Calculated properties

Task: estimate the PBEsol on r²SCAN geometries result for Be_Ga at the (10-10) IDB* inversion domain boundary in hexagonal GaN in P63mc, no. 186 (net charge -1 e) (remark: not checked against measurements).
Answer: ΔE_seg (site adjacent to the fault plane, nearest position, negative = segregation favored) -0.131 eV